DFT results

## MoO₂Cl₂* → MoOCl₂* + O* on Mo(110) precovered with 14.3 Al/nm², periodic surface cell of 1.12 square nanometres
harmonic transition-state theory on rev-vdW-DF2 results
remark: this method missed its lab check on clean surfaces' barriers; may be too fast, as any rise to the separated fragments isn't counted
log10 of the reactive sticking coefficient at 300 °C: 0.0

## NH₃* → NH₂* + H* on Ru(0001) precovered with 2.9 CH₂CHCH₂/nm², periodic surface cell of 1.02 square nanometres
harmonic transition-state theory on rev-vdW-DF2 results
remark: this method missed its lab check on clean surfaces' barriers; any barrier to entering the layer is left out
log10 γ (reaction probability per gas-phase collision with the surface, no blocking by the layer, 300 °C): -3.9